MnRuSi2 (space group Pmma) by r2SCAN -> average Bader volume per Mn atom 10.6 Å³, average Bader volume per Ru atom 15.2 Å³, average Bader volume per Si atom 10.2 Å³
CaCuSn2 (space group Immm, orthorhombic) by r2SCAN -> average Bader volume per Ca atom 15.1 Å³, average Bader volume per Cu atom 18.6 Å³, average Bader volume per Sn atom 30.4 Å³